## VAg₃Te₄ (P-43m, no. 215)
HSE06 results
computed largest energy gap near the Fermi level: 1.368 eV
computed energy separation between the highest filled and lowest empty states: 1.368 eV

## Cu₃Ni (I4/mmm, no. 139)
GGA-PBEsol results
near-Fermi-level density of states (DOS, window half-width ≈ 0.4 eV): 0.612 states/eV per atom

## Pt₉YMg₂ (P4/mmm, no. 123), copper-for-magnesium substitution (Cu_Mg), 1 in every 4 substituted
GGA-PBEsol results
near-Fermi-level density of states (DOS, window half-width ≈ 0.4 eV): 0.794 states/eV per atom

## ZrTiMo2C4 (C2/m), (010) surface, 7.7 Å film
GGA-PBEsol results
surface energy σ: 3.18 J m-2

## Ca2Au8Sn (P-1), Pt substituting for Au (site 4 of 4), 1 in 24
GGA-PBEsol results
a-axis lattice constant: 4.954 Å
unit cell dimension b: 5.664 Å
c-axis length: 8.426 Å
⟨d⟩ from the doped site to its 9 NNs: 2.825 Å
change in cell volume per atom: -0.449 %

## ordered In₀.₂₅Ga₀.₇₅Se (P2/m, no. 10), 2D sheet, 2 monolayers
HSE06+D3 results
computed VBM–CBM gap: 2.24 eV

## Pd₃Ge₄ (R-3m, no. 166)
MACE-MPA-0 (machine-learned potential) results
second-order elastic constant C44: 34.25 GPa
ν_VRH: 0.420
polycrystalline longitudinal sound velocity: 3.903 km s⁻¹
polycrystalline transverse sound velocity: 1.446 km s⁻¹
Debye characteristic temperature from elastic data: 187.1 K

## Rb3CrH6 (Fm-3m), neutral Rb vacancy (6-fold site), 40-atom cell, from the pure elements
LDA results
remark: doubtful: it includes the strain energy of another functional's geometry
formation energy: 2.21 eV

## TaCs₂ClBr₅ (I4mm, no. 107), tellurium-for-chlorine substitution (Te_Cl), 1 in every 4 substituted
GGA-PBEsol results
near-Fermi-level density of states (DOS, window half-width ≈ 0.4 eV): 0.668 states/eV per atom

## PtCoSr₂O₆, (100)-oriented film, approx. thickness 8 Å, S instead of the outermost O
LDA results
near-Fermi-level density of states (DOS, window half-width ≈ 0.2 eV): 0.729 states/eV per atom
spin polarization near the Fermi level: -24.62 %
largest single-site spin moment (m_max): 2.170 Bohr magnetons

## VMo₃SeTe₇ (P3m1, no. 156), bromine-for-tellurium substitution (Br_Te) (site 6 of 7), 1 in every 21 substituted
r2SCAN+rVV10 results
substitution energy: -0.75 eV

## Pd₅Ir(11-20) surface (P-6m2, no. 187), 5.5 Å thin film
r²SCAN results
average nearest-neighbor distance: 2.616 Å
film thickness t from the outermost nuclear positions: 4.112 Å
shortest interatomic distance d_min: 2.471 Å

## Al₃Ni₂IrY₃(10-10) surface (P-62m, no. 189), 18.1 Å thin film
HSE06 results
remark: doubtful: it includes the strain energy of another functional's geometry
surface energy σ: 1.51 J m-2

## Ni₇Ta₆ (R-3m, no. 166)
HISS results
near-Fermi-level density of states (DOS, window half-width ≈ 0.4 eV): 0.724 states/eV per atom

## SrB₂C₂, (100)-oriented film, t_film ≈ 8 Å, surface ∥ parent {110}_tet
r²SCAN results
ionisation energy: 4.14 eV

## Hf₂N(001) surface (Pnnm, no. 58), 9.6 Å thin film
r²SCAN results
computed VBM–CBM gap: 0.00 eV

## Cu3Sn (P63/mmc), (11-20) surface, 8.2 Å film
HSE06 results
near-Fermi-level density of states (DOS, window half-width ≈ 0.2 eV): 0.319 states/eV per atom

## BaPt4Ge12 (Im-3), Cu substituting for Pt, 1 in 8
HSE06 results
substitution energy: 1.94 eV

## NiMoTi₄(110) surface (P4/mmm, no. 123), 4.4 Å thin film
r²SCAN results
surface energy σ: 1.95 J m-2

## Al₅NiHf (P4/mmm, no. 123), neutral nickel vacancy (V_Ni), 28-atom supercell, referenced to the pure elements
r2SCAN+rVV10 results
formation energy: 2.30 eV

## hexagonal CoS(10-10) surface, 8.6 Å thin film
PET-OMAD-S (machine-learned potential) results
surface energy σ: 0.58 J m-2

## GaIr₂Ti (I4/mmm, no. 139)
GGA-PBEsol results
B0: 255 GPa

## CrAl2 (I41/amd)
LDA results
magnetization M: 0.79 μB/atom

## AlIn₆As₆Sb (R3m, no. 160), neutral interstitial hydrogen (Hᵢ), 42-site supercell
r²SCAN results
maximum host-atom displacement: 0.565 Å